Calculated properties

compound	space group	case	theory	remark	result
clean TiN(100)	-	reaction Mo(NtBu)2(NMe2)2 → Mo(NtBu)2(NMe2)* + NMe2* (Mo(NtBu)2(NMe2)2 = bis(tert-butylimido)bis(dimethylamido)molybdenum) at a full inhibitor layer of butanal (bound by butanal → C4H7O* + ½ H2; 5.6 per nm²), less one molecule per cell,, in-plane cell area 1.78 nm²	rev-vdW-DF2//r²SCAN+rVV10	not checked against measurements; an unconfirmed saddle	E_TS − E(separated reactants) 1.85 eV; activation barrier from the adsorbed state 2.50 eV; ΔE_TS, inhibited minus uninhibited surface, each at its best site 4.02 eV
HfO2 in the polar orthorhombic (Pca2₁) phase with anion-site N (6.25%) and compensating vacancies on 3.12% of the O sites	-	unstressed Hf32O58N4 supercell, single-domain, long axis labelled 1, positive 3 along the polarization relative to the fluorite parent phase	r²SCAN+rVV10	not checked against measurements	stiffness coefficient C44 82 GPa; stiffness coefficient C55 85 GPa; stiffness coefficient C66 114 GPa
HfO2 in the polar orthorhombic (Pca2₁) phase with anion-site N (3.12%) and compensating vacancies on 1.56% of the O sites	-	zero stress, Hf32O61N2 supercell, lowest-energy unconstrained polarization switching path found for 32 formula units	HSE06 on r²SCAN+rVV10 geometries	not checked against measurements	ferroelectric switching barrier 61.4 meV per formula unit
2×1 reconstruction of the clean Si(001) surface	-	reaction PH3(g) → PH2* + H* (dissociative adsorption; PH2 goes to the Si atom and H to the Ge atom) at neighbouring atoms of two dimers in one row (bare Si and bare Ge), in-plane supercell area 2.36 nm²	transition-state theory on rev-vdW-DF2//r²SCAN+rVV10	r2SCAN+rVV10 missed its lab check on barriers; a state with two lone dangling bonds may have a lower, spin-polarized form	log10 of the number of barrier crossings per second per free site from the gas at 1 Torr, 800 °C 4.5; log10 of the number of barrier crossings per second per free site from the gas at 1 Torr, 1000 °C 4.2; log10 k (s⁻¹) for barrier crossing from the adsorbed state, 400 °C 8.7; log10 k (s⁻¹) for barrier crossing from the adsorbed state, 600 °C 9.6; log10 k (s⁻¹) for barrier crossing from the adsorbed state, 800 °C 10.1; log10 k (s⁻¹) for barrier crossing from the adsorbed state, 1000 °C 10.5
wurtzite GaN	P63mc	Si on Ga's site next to a vacancy of Ga, charge -1, spin 1/2, about C1 symmetry, nucleus: Ga with 4 N at 1.94 to 1.96 Å, 4.74 Å from the atom with the most spin	r²SCAN on HSE06 geometries	the isotropic part lacks core polarization; in a test radical the isotropic part was over 25% off the all-electron value	⁶⁹Ga isotropic hyperfine coupling 7.93 MHz; ⁶⁹Ga anisotropic hyperfine parameter b (A∥ = a + 2b) 2.07 MHz
gaseous Co(C6H10)(C5H5) (C6H10 has SMILES C=CCCC=C)	-	from the crystal with space group Pc, 2 formula units per primitive cell, an ordered model of a disordered crystal	rev-vdW-DF2	-	total dipole moment μ_tot 0.50 D; average Co–C bond length 2.051 Å
AlBr2 surface species on an Al3Ti(110) slab with aluminum termination	-	-	rev-vdW-DF2	this method missed its lab check	formation energy (reference species: Al(s), HBr(g), H2(g)) -3.60 eV
β-Si3N4(0001) with 6.0 NH2 and 6.0 NH per nm²	-	I atom (bonded to Si; accepting an H bond from N) of intact adsorbed SiH2I2, coverage 0.67 per nm²	r²SCAN ΔSCF on r²SCAN+rVV10 geometries	not checked against measurements	ΔE_B(I 3d5/2) relative to Si-bonded I in SiH2I2 gas -4.04 eV; initial-state contribution to the I 3d5/2 core-level shift relative to I bonded to Si in gas-phase SiH2I2 -2.89 eV; electronic relaxation part of the iodine 3d5/2 XPS shift, referenced to I attached to Si in SiH2I2 vapour -1.15 eV
Ru (ruthenium metal)	P6_3/mmc, #194	vacancy-assisted nickel migration, substitutional on the Ru site, paired with V_Ru	optB86b-vdW on r²SCAN geometries	not checked against measurements	migration barrier in all three dimensions 2.02 eV; highest saddle-point energy for solute jumps, relative to the most stable solute–vacancy pair 1.68 eV; binding energy of the solute–vacancy pair (positive values mean binding) 0.14 eV
the gas-phase dissociative electron attachment e⁻ + Co(allyl)(CO) → Co(CO) + allyl⁻	-	-	CCSD(T)//ωB97X-D3(BJ)	not checked against measurements	0 K thermochemical threshold energy 2.38 eV
Si(001)/SiO2/HfO2 structure with aluminum incorporated in the gate dielectric	-	O atom (bonded to 2 Si at 1.60 to 1.64 Å with an angle of 152°; 3.3 Å from the defect's centre; 1.0 Å into the amorphous SiO2 from the Si/SiO2 interface at the channel's upper face) at a Si dangling bond (backed by three Si) (charge 0; spin moment 1 μB; 0.7 Å into the Si from the Si/SiO2 interface at the channel's upper face) in a stack	r²SCAN ΔSCF on HSE06 geometries	atoms' shifts narrowly missed their lab check; one small model of the interface; the mean of any spin-split line	ΔE_B(O 1s) relative to the same atom in the defect-free system -0.04 eV
θ-Al2O3	C2/m	Hf on Al's site, in its lowest form at each charge	DFT-r2SCAN	the supercell may bias an open shell's anisotropy; not checked against measurements	lowest principal value of the force dipole tensor at defect charge q = 0 (positive when it dilates the crystal) 10.0 eV; intermediate principal elastic dipole component, charge 0 (sign convention: positive = expansive) 15.3 eV; largest principal value of the elastic dipole tensor in charge state 0 (positive for lattice expansion) 18.7 eV
AlN(0001), with NH2 on three in four of the top Al atoms and NH3 on the rest	-	reaction N-H* + MoO2Cl2 → N-MoO2Cl* + HCl, 1.00 nm² cell, gas at 10 Pa	transition-state theory on r²SCAN+rVV10	not checked against measurements; other bonds change too; the adsorbed by-product has given its proton to another atom; the polar slab has an unscreened field	Arrhenius desorption energy E_des of the gaseous product, T = 250 °C 0.81 eV; log10 of the prefactor of desorption of the gaseous product in s⁻¹ at 250 °C 16.6; lg(k_des/s⁻¹) for gaseous product desorption, T = 250 °C 8.8
O_i defect in amorphous Ga-Zn oxide, cation ratio Ga:Zn = 1:5	-	site that forms a peroxide in charge state 0, with O–Zn bond lengths of 2.03 and 2.04 Å for one O and 1.90 and 2.16 Å for the other, E_F at the CBM, referenced to ½O2	HISS	a learned potential made the glass; not checked against measurements, and a related check on crystals missed; a single hole may be bound too weakly; one site in one model	E_f (q = -1) -0.85 eV
bare anatase TiO2(101)	-	ordered monolayer of the phosphonic acid C8H19O3P (R-PO(OH)2 → RPO3H* + H*, R = octyl, H* on a surface anion)	r²SCAN+rVV10 on rev-vdW-DF2 geometries	this kind of calculation missed its lab check; at one density or more, protons moved, so the layer isn't quite the equation's product	grafting density σ with minimum energy per molecule (σ = 2.58, 3.45 or 5.17) 2.58 molecules/nm²
bare Al(111) slab	-	C atom (bonded to 3 H and C) of intact adsorbed EtSH, θ = 0.91 nm⁻²	r²SCAN ΔSCF on r²SCAN+rVV10 geometries	its lab check passed, but had no case like this; the hole is probably overscreened in this small cell	binding energy of the C 1s photoemission line (zero at the Fermi level, calibrated using one measured line) 285.77 eV
α-cristobalite SiO2(101) with single silanols (one OH per surface Si) at 4.9 per nm²	-	reaction O-Sn(NMe2)3* + NH2 → O-Sn(NMe2)2(NMeCH2)* + NH3 (hydrogen abstraction by a radical; following O-H* + Sn(NMe2)4 → O-Sn(NMe2)3* + HNMe2; the grafted Sn is bonded to one O of the surface), in-plane supercell area 1.63 nm²	ωB97M-V//r²SCAN+rVV10	not checked against measurements; a lower path may exist; depends on whether the radical takes a hydrogen bond	activation energy from the adsorbed state 0.10 eV; saddle-point energy relative to the separated reactants 0.10 eV; ΔE‡_rev (adsorbed products) 1.47 eV; maximum uphill energy along the full pathway through desorption, from any state to any later one 0.56 eV
gaseous Hf(OSiH3)I3	-	-	ωB97X-D3(BJ)	-	μ_tot 1.75 D
C (carbon)	Fd-3m, #227	1/2[1-10](111) slip, shuffle set, n = 2×10²⁰ cm⁻³	PBEsol on r²SCAN geometries	not checked against measurements	γ_us (normal relaxation only) 9398 mJ/m²
AlHMe2 adsorbed on bare Mo(110)	-	adsorbed without dissociation, 0.89/nm²	r²SCAN+rVV10	partly dissociated, with a bond stretched by over 18%; at best metastable, as a reacted form is lower in r2SCAN+rVV10	adsorbate charge state from Bader charge analysis (net charge, electron gain negative) -0.24 e; work function change upon adsorption -0.30 eV
N on O's site in amorphous In-Ga oxide (In:Ga = 3:1)	-	at an O site originally bonded to Ga at 1.84 Å, Ga at 1.88 Å, In at 2.18 Å	DFT-r2SCAN	a learned potential made the glass; not checked against measurements, and a related check on crystals missed; a single hole may be bound too weakly; one site in one model	effective electron correlation energy (U) -0.13 eV
CH2 adsorbed on Si(100)-(2×1) with one OH and one H per dimer, all OH on the same side of the row	-	coverage 0.85 per nm², reacted: its C on 2 Si, inserted into a surface bond, and in the surface 1 Si-Si bond opened	HSE06-D3//r²SCAN+rVV10	not checked against measurements; other products may be lower	energy of reactive adsorption from the gas phase, negative for exothermic adsorption -5.03 eV
gas-phase reaction Ta(NtBu)(NEt2)3 + HF → Ta(NtBu)F(NEt2)2 + HNEt2	-	-	PBE0-D3(BJ)	-	magnitude of the imaginary frequency at the transition state 230 cm⁻¹; interatomic distance between fluorine and hydrogen in the transition state, for the bond that breaks 1.088 Å; interatomic distance between tantalum and nitrogen in the transition state, for the bond that breaks 2.125 Å; forming N-H bond length in the transition state 1.340 Å; forming Ta-F bond length in the transition state 2.700 Å
reaction AlH(Me-amd)* → Al(Me-amd)* + H* on Al/Co-terminated CoAl(110)	-	Me-amd: N,N'-dimethylacetamidinate	harmonic transition-state theory on r²SCAN+rVV10//rev-vdW-DF2	the same calculation in rev-vdW-DF2 missed its lab check on barriers; the slab's lower magnetic state isn't used	log10 of the backward rate constant in site⁻¹ s⁻¹ at 300 °C and unit coverages 12.5
amorphous phase of In-Ga-Zn-O with 2:1:1 cation stoichiometry	-	Zn atom (bonded to 4 O at 1.92 to 2.16 Å), defect-free, melt-quenched sample 2	LAK on r²SCAN geometries	such values missed their lab check; a learned potential made the glass; the sign means little, as η is near 1	⁶⁷Zn C_Q -26.6 MHz
amorphous oxide of In and Zn in the atomic ratio 1:3	-	O atom (bonded to 1 In and 3 Zn; 2.72 Å from the defect) at interstitial H (charge -1; as a hydroxyl; nearest metals Zn at 2.4 Å, Zn at 2.5 Å, Zn at 2.6 Å, Zn at 2.6 Å and Zn at 2.7 Å)	DFT-r2SCAN	such values missed their lab check; a learned potential made the glass; it may ionize in a larger cell; metals trap two of the electrons, and in HSE06 such forms are almost never as stable as charge +1	¹⁷O quadrupolar coupling constant C_Q -2.54 MHz; asymmetry parameter of the nuclear quadrupole interaction 0.21
fcc Rh(111) with an O coverage of 14.0 atoms/nm², randomly deposited and annealed	-	averaged over 2 configurations, surface cell area 100 Å²	PBEsol + Boltzmann transport	the same calculation in r2SCAN missed its lab check; some of the deposited atoms didn't stay	1 − p, with p the Fuchs specularity parameter (0 for specular reflection) 0.892; thickness-normalised excess resistivity Δρ·d for one surface of a thick film 4.66 μΩ cm nm
gaseous Fe(chd)(CO)2	-	name: dicarbonyl(1,3-cyclohexadiene)iron	ωB97M-V//ωB97X-D3(BJ)	-	Fe 3d AO contribution to the excess-electron MO (optimized anion) 56 %; C 2p AO contribution to the excess-electron MO (optimized anion) 26 %; O 2p AO contribution to the excess-electron MO (optimized anion) 13 %; RMS orbital radius of the additional electron in the relaxed negative ion 1.6 Å
InGaZnO4 with an amorphous structure	-	O atom (of a hydroxyl; neighbours Ga at 1.90 Å (which has 4 O), In at 2.17 Å (5 O); H at 0.981 Å; 0.98 Å from the defect) at interstitial H (charge +1; as a hydroxyl; nearest metals Ga at 2.5 Å, Ga at 2.6 Å, In at 2.6 Å, Ga at 2.9 Å and Zn at 3.1 Å), broadened by 1 eV, energy scale aligned to the experimental peak of ZnO	r²SCAN with half a core hole	such values missed their lab check; a learned potential made the glass	O K-edge XANES onset energy at σ = 0.25 Mb 534.08 eV; E_centroid (O K-edge XAS, 528–548 eV) 540.01 eV; oxygen K-shell absorption peak energy E_p (only peak) 538.3 eV
otherwise clean Ge(001)-2×1 with an in-plane strain of −3.0%	-	reaction BH2* → BH* + H* (decomposition of an adsorbed fragment; the group's H moves to a surface Ge atom that is two bonds from its site, and its B atom bonds to a surface Ge atom that is bonded to its site) at the two atoms of one dimer (Ge-BH2 and Ge-H), in-plane supercell area 2.41 nm²	transition-state theory on r²SCAN+rVV10	this method missed its lab check on barriers; the surface rearranged as it relaxed	lg(k/s⁻¹) at 300 °C -0.5; lg(k/s⁻¹) at 400 °C 1.5; lg(k/s⁻¹) at 500 °C 3.0
(001) face of bare monoclinic WO3	-	ordered monolayer of the thiol C2H6S (R-SH → RS* + H*, R = ethyl, H* on a surface anion)	rev-vdW-DF2	this kind of calculation missed its lab check; at one density or more, protons moved, so the layer isn't quite the equation's product	energetically most favourable coverage on a per-molecule basis, of 1.84 and 3.69 3.69 molecules/nm²
formation of the Zn(NH2)⁺/H⁻ ion pair in electron collisions with free ZnH(NH2) molecules	-	-	CCSD(T)//ωB97X-D3(BJ)	not checked against measurements	0 K thermochemical threshold energy 10.72 eV